DFT results

We ran PBEsol on randomly placed Cu atoms on Al sites in CuAl2 [I4/mcm] (11.9 per 100 lattice sites, or 18% of the Al sites) (remark: the lattice partly rebuilt itself on relaxing; a cell changed shape, which a film might not allow) and found that its typical Cu–Cu nearest-neighbor distance is 2.37 Å, its typical nearest-neighbor distance from Cu to Al is 2.50 Å and its typical Al–Al nearest-neighbor distance is 2.71 Å.